Computed values

At the PBEsol on r2SCAN geometries level, the recoil ejection of Br from the surface of Br/Si(100) at a coverage of 10.2 nm⁻² (substrate initially bare with p(2×2) buckled dimers) (kick along the outward normal to the Br atom, which has 1 Br-Si bond to the surface and is outermost, 1.18 nm² cell at 0 K) (remark: the same calculation in r2SCAN missed its lab check on differences between elements' cohesive energies) shows a frozen-atom removal energy (to take neutral Br far away with every atom frozen) of 3.77 eV. According to r2SCAN+rVV10//rev-vdW-DF2, SiH3SiHSiH3 adsorbed on Si-terminated tetragonal MoSi2(112) precovered with 5.6 I per nm² (1.24 nm² cell) (remark: the same calculation in rev-vdW-DF2 missed its lab check on clean surfaces; the surface itself rearranges; the layer rearranges into a higher form than its reference, and a lower one may exist; the search may have missed a lower arrangement of the layer) has a formation energy (against SiH4(g) and H2(g)) of -0.11 eV and a change in adsorption energy from the clean surface (positive if weaker) of 0.98 eV. According to transition-state theory with Eckart tunneling on ωB97M-V//ωB97X-D3(BJ), the gas-phase protolysis TaCl5 + CH3C(O)OH → Ta(CH3C(O)O)Cl4 + HCl (remark: this method missed its lab check on rates; part of the path wasn't followed, so the barrier may be higher; overstated, as the saddle lies below the reactants) has a log10 of the reaction probability per collision (100 °C, high-pressure limit) of -3.2, a log10 of the reaction probability per collision (200 °C, high-pressure limit) of -3.5, a log10 of the reaction probability per collision (300 °C, high-pressure limit) of -3.7 and a log10 of the reaction probability per collision (400 °C, high-pressure limit) of -3.7. According to PBEsol on HSE06 geometries, Sc on Zr's site next to Y on Zr's site in monoclinic ZrO2 [P21/c] (charge -1, spin 1/2, about C1 symmetry) (remark: this charge is never the stable one) has a net spin on all the O atoms of 1.05 electrons, a net spin on all the Sc atoms of -0.01 electrons, a net spin on all the Y atoms of -0.01 electrons and a net spin on all the Zr atoms of -0.03 electrons. At the r²SCAN level, Bi at the Mo(110)/α-quartz SiO2(0001) coincidence interface with O-terminated SiO2 (substituting for Mo 0.6 Å from the interface plane, one solute atom per 1.19 nm², matched at 17:6 surface cells, rotated by 4.7°, SiO2 strained by -0.9% and -4.3%) (remark: not checked against measurements; an idealized interface, with no sites tried inside the SiO2; the partner has distorted) shows a segregation energy from a substitutional site in bulk Mo (negative if bound) of -1.69 eV. At the harmonic transition-state theory on r2SCAN+rVV10//rev-vdW-DF2 level, the decomposition of adsorbed Ru(CH3CH(CH2)CH3)F4 to adsorbed RuF4 and CH3CH(CH2)CH3 species on the Al/Ru-terminated (110) surface of RuAl (remark: the same calculation in rev-vdW-DF2 missed its lab check on barriers; the energy of spin polarization is rev-vdW-DF2's; the slab's lower magnetic state isn't used) shows a log10 of the backward rate constant in s⁻¹ (300 °C, per site at unit coverages) of -6.4. According to r²SCAN, an O atom (neighbours Zn at 1.97 Å (which has 4 O), In at 2.14 Å (3 O), In at 2.19 Å (6 O), In at 2.25 Å (5 O); 2.92 Å from the defect) at an O vacancy holding one H (charge 0; as H on metal; the missing O was bonded to 2 In and 2 Zn; nearest metals Zn at 1.8 Å, Zn at 2.0 Å, Ga at 3.3 Å, In at 3.3 Å and In at 3.4 Å) in low-density amorphous InGaZnO4 (5.24 g/cm³) (remark: a learned potential made the glass; it may ionize in a larger cell; this form is never the stable one in HSE06) has a net s spin on the atom (in its PAW sphere) of 0.012 electrons and a net p spin on the atom (in its PAW sphere) of 0.086 electrons. According to GGA-PBEsol, Pd_1 on monolayer MoTe2 (remark: the same calculation in r2SCAN+rVV10 missed its lab check on barriers) has a hopping diffusion barrier in the easiest direction of 0.525 eV. At the HSE level, an O monovacancy adjacent to Lu on the Hf site in monoclinic HfO2 [P21/c] (charge 0, spin 1/2, on the O site with 3 Hf at a mean 2.08 Å, about C1 symmetry, nucleus: O with 3 Hf at 2.05 to 2.11 Å, 2.11 Å from the atom with the most spin) shows a principal ¹⁷O hyperfine value (smallest in size) of -2.06 MHz, a principal ¹⁷O hyperfine value (middle in size) of -2.52 MHz, a principal ¹⁷O hyperfine value (largest in size) of -11.9 MHz and a core-polarization part of the isotropic ¹⁷O hyperfine coupling of 1.44 MHz. According to B3LYP-D4/C-PCM with no outer waters, aqueous [As(C2H4NO2)(OH)3]⁻ (seesaw, singlet, ligand bound by 1 amine N; ligand, in any protonation state: glycinate) has a bond length from As to the ligand's amine N of 2.640 Å, a shortest bond length from As to hydroxide of 1.802 Å and a longest bond length from As to hydroxide of 1.869 Å. At the PBE0-D3(BJ)//ωB97X-D3(BJ) level, the insertion channel of the gas-phase SiHCl + HfF4 reaction leading to Hf(SiHClF)F3 (remark: the same calculation in ωB97M-V missed its lab check on activation energies) shows a transition-state enthalpy at 298 K (relative to the separated reactants, singlet path, step 2 of 2) of -89.5 kJ/mol. At the HISS level, Cu on the B site in cubic BN [F-43m] (net spin 2 μB at charge 0 and 1 μB at charge -1, in a metastable form at charge 0) (remark: such values missed their lab check) shows a vertical emission energy if radiative (electron capture at charge 0) of 4.15 eV, a vertical photoionization energy (electron release from charge -1) of 5.00 eV, a vertical emission energy if radiative (hole capture at charge -1) of 1.65 eV and a vertical photoionization energy (hole release from charge 0) of 2.50 eV. At the PBEsol on HSE06 geometries level, a Si monovacancy adjacent to C on the Si site in 3C-SiC (3C polytype, charge -1, spin 3/2, about Cs symmetry, nucleus: Si with 4 C at 1.83 to 1.91 Å, 5.13 Å from the atom with the most spin) (remark: the isotropic part lacks core polarization) shows an isotropic ²⁹Si hyperfine coupling a of 6.42 MHz and an axial ²⁹Si hyperfine coupling b (A∥ = a + 2b) of 0.03 MHz. According to HSE06-D3//r2SCAN+rVV10, C2H4 adsorbed on a free monolayer of WSe2 (coverage 0.66 per nm², intact) (remark: not checked against measurements) has an adsorption energy (negative if bound) of -0.30 eV. At the HSE06 on r2SCAN geometries level, an O atom (bonded to 1 In, 1 Ga and 3 Zn; to 1 In, 1 Ga and 2 Zn without the defect; 3.19 Å from the defect) at an O vacancy (charge +2; the missing O was bonded to 4 In; nearest metals In at 2.3 Å, In at 2.4 Å, In at 2.4 Å, Zn at 2.8 Å and In at 3.3 Å) in a-In–Ga–Zn–O with cation ratio In:Ga:Zn = 1:1:2 (remark: such values missed their lab check; a learned potential made the glass; includes a lasting rearrangement of the glass) shows a quadrupole coupling C_Q of ¹⁷O of 2.96 MHz. At the one-shot HSE06 on r2SCAN+rVV10 orbitals and geometries level, a free-standing (111) film of 6 cation layers cut from polar orthorhombic (Pca21) HfO2 (polar axis c, with 1 × (OH⁻ added on the positive face and H⁺ added on the negative face), doped with 1 La for Hf and 1 interstitial H per 45 Å² cell, dopants in the outermost cation layer at the polarization's positive face) (remark: not checked against measurements; includes a lasting rearrangement of the host) shows a solution energy (taking up hexagonal La2O3 and H2O and giving off monoclinic HfO2) of -2.226 eV per La. According to rev-vdW-DF2, NbI5 adsorbed on Si-terminated NbSi2(10-12) precovered with 3.3 N(CH3)2 per nm² (1.53 nm² cell) (remark: this method missed its lab check on clean surfaces; an adsorbed state may be short-lived; it may split as it lands; the search may have missed a lower arrangement of the layer) has a change in adsorption energy from the clean surface (positive if weaker) of 0.87 eV. At the r2SCAN with half a core hole level, an O atom (neighbours Ga at 1.84 Å (which has 4 O), Ga at 1.88 Å (4 O), Ga at 2.00 Å (6 O)) in amorphous InGaO_x (In/Ga = 1/2) (defect-free, quenched sample 8, 1 eV broadening, energy scale calibrated to ZnO's measured peak) (remark: such values missed their lab check; a learned potential made the glass) shows an onset of the O K-edge absorption (where the cross-section reaches 0.25 Mb) of 533.05 eV, a centroid of the O K-edge absorption (over 528 to 548 eV) of 539.20 eV, a peak energy of the O K-edge absorption (1st of 2 peaks) of 535.8 eV and a peak energy of the O K-edge absorption (2nd of 2 peaks) of 539.9 eV. According to r2SCAN ΔSCF on r2SCAN+rVV10 geometries, a Se atom (in HSe; bonded to H, and to 2 Ta of the surface) of reacted H2Se (split into HSe (on Ta) and H (on N)) on bare cubic TaN(100), distorted (coverage 0.65 per nm²) (remark: its lab check passed, but had no case like this; the thin slab distorts; the surface is metastable, as it has a lower form; the slab is probably too thin, so it may be 0.4 eV off; its calibration, in a metal, may not carry over; other products may be lower) has a core-level Se 3d5/2 binding energy (from the Fermi level, calibrated to one measured line) of 54.82 eV. At the transition-state theory on ωB97M-V//r2SCAN+rVV10 level, the reaction H2Se(g) → SeH* + H* (dissociative adsorption; SeH goes to the In atom and H to the As atom) at two bonded surface atoms (bare In and bare As) on adsorbate-free InAs(110) (1.57 nm² cell) (remark: r2SCAN+rVV10 missed its lab check on barriers) shows a log10 of the rate of crossing the barrier in s⁻¹ (from the gas at 1 Torr, per free site, 400 °C) of 0.4, a log10 of the rate of crossing the barrier in s⁻¹ (from the gas at 1 Torr, per free site, 550 °C) of 0.8, a log10 of the rate of crossing the barrier in s⁻¹ (from the gas at 1 Torr, per free site, 700 °C) of 1.1, a log10 of the rate constant of crossing the barrier in s⁻¹ (from the adsorbed state, 400 °C) of 6.1, a log10 of the rate constant of crossing the barrier in s⁻¹ (from the adsorbed state, 550 °C) of 7.3 and a log10 of the rate constant of crossing the barrier in s⁻¹ (from the adsorbed state, 700 °C) of 8.2. According to LC-ωPBE-D3(BJ)/SMD//B3LYP-D4, the aqueous reaction SiF3(SiH(SiH3)2) + H2O2 → SiF3(OSiH(SiH3)2) + H2O (undissociated molecules at 1 mol/L in pure water, no explicit solvent) (remark: checked against only a few measurements) has a Gibbs energy of reaction at 25 °C of -500.4 kJ/mol. At the HSE level, Ti on the Al site in cubic ordered In0.25Al0.75P [P-43m] (an ordered alloy) (remark: this method missed its lab check on levels) shows a zero phonon line (electron capture at charge +1) of 1.60 eV, a relaxation energy (electron capture at charge +1) of 0.22 eV, a mean phonon energy (electron capture at charge +1) of 44 meV, a lower bound on the Huang Rhys factor (electron capture at charge +1) of 5.0, a classical barrier to nonradiative capture (electron capture at charge +1) of 2.16 eV and an emission peak if radiative (electron capture at charge +1) of 1.38 eV. According to rev-vdW-DF2, an ordered monolayer of the phosphonic acid C6H7O3P (R-PO(OH)2 → RPO3H* + ½ H2, R = phenyl) on adsorbate-free Ta(110) surface (4.35 molecules per nm², 2 per cell) (remark: this kind of calculation missed its lab check; such changes were mostly too negative; a ring has leant over, and binds through its carbons; a proton has passed between the heads, so the equation gives their average form) has a change in work function on coating of -1.20 eV. At the r²SCAN level, B at a vacancy trap on the Zr sublattice of cubic ZrC [Fm-3m] (B next to 4 C, host C displaced off the lattice sites) (remark: rough, from a coarse k-mesh) shows a relaxation volume of -5.1 Å³. At the LC-ωPBE-D3(BJ)/SMD//B3LYP-D4 level, Si-H bond oxidation by H2O2 in aqueous solution (Si cluster model Si(SiH3)3-H) (1 further explicit water, etchant at 1 mol/L, multistep oxidation) (remark: this method missed its lab check) shows a Gibbs energy barrier at 25 °C (largest rise from the reactants or any minimum reached first) of 177.8 kJ/mol and a log10 of the Eyring rate per bond in s⁻¹ (25 °C, 1 mol/L of etchant) of -18.4. At the GGA-PBEsol level, amorphous Ru36Si54O10 (melt-quenched) (remark: its elements have begun to separate, so it may depend on the cell's size; a learned potential made the glass) shows a typical distance from O to the nearest O of 2.54 Å, a typical distance from O to the nearest Ru of 3.28 Å, a typical distance from O to the nearest Si of 1.67 Å, a typical distance from Ru to the nearest Ru of 2.83 Å, a typical distance from Ru to the nearest Si of 2.34 Å and a typical distance from Si to the nearest Si of 2.55 Å. According to HISS, a single O2 molecule in an interstitial position in amorphous 1:2 In-Zn oxide (remark: a learned potential made the glass; not checked against measurements, and a related check on crystals missed) has a standard deviation over sites beside voids of the transition level (0/-2) of 0.26 eV and a standard deviation over sites beside voids of the transition level (0/-1) of 0.52 eV. At the B2GP-PLYP-D3(BJ)//ωB97X-D3(BJ) level, the gas-phase dissociative electron attachment e⁻ + SeMe(tBu) → Se(tBu)⁻ + CH3 (remark: not checked against measurements) shows a thermochemical threshold energy at 0 K of 0.73 eV. According to r2SCAN with semicore states, a Zn atom (bonded to 5 O at 1.96 to 2.33 Å) in a-In–Ga–Zn–O with cation ratio In:Ga:Zn = 1:3:6 (defect-free, quenched sample 5) (remark: such values missed their lab check; a learned potential made the glass) has a quadrupole coupling C_Q of ⁶⁷Zn of 12.3 MHz. According to HISS, near-interface O interstitial in the o-Hf0.5Zr0.5O2(100)/a-Al2O3 stack (0.6 Å into the orthorhombic Hf0.5Zr0.5O2 from interface 1, bonded to 1 Hf + 1 O + 1 Zr at charge 0, bonded to 2 Al + 1 Hf + 1 Zr at charge -2) (remark: one site in one model; a metastable level in HSE06; the defect moves or rebonds away from this site; its depth differs with its charge; the same calculation in HSE06 missed its lab check) has a transition level above valence band of orthorhombic Hf0.5Zr0.5O2 (-1/-2) of 2.65 eV. According to r2SCAN on HSE06 geometries, S on the O site adjacent to C on the O site in β-Ga2O3 (charge +1, spin 1/2, on the O site with 3 Ga at a mean 1.91 Å and the O site with 3 Ga at a mean 1.91 Å, about C1 symmetry, nucleus: Ga with 3 O at 1.82 to 1.88 Å and 1 C at 1.94 Å, 1.94 Å from the atom with the most spin) (remark: this charge is never the stable one; the isotropic part lacks core polarization; in a test radical the isotropic part was over 25% off the all-electron value) has an isotropic ⁶⁹Ga hyperfine coupling a of -54.3 MHz and an axial ⁶⁹Ga hyperfine coupling b (A∥ = a + 2b) of 6.84 MHz. According to HISS, C_O + H near the interface of amorphous Al2O3 on amorphous InGaZnO4 (6.3 Å into the amorphous InGaZnO4 from interface 2) (remark: one site in one model; a metastable level in HSE06; includes a wider rearrangement of the stack; its depth differs with its charge; the same calculation in HSE06 missed its lab check) has a transition level above valence band of amorphous InGaZnO4 (+3/+2) of 2.46 eV and a transition level above valence band of amorphous InGaZnO4 (+2/+1) of 2.24 eV.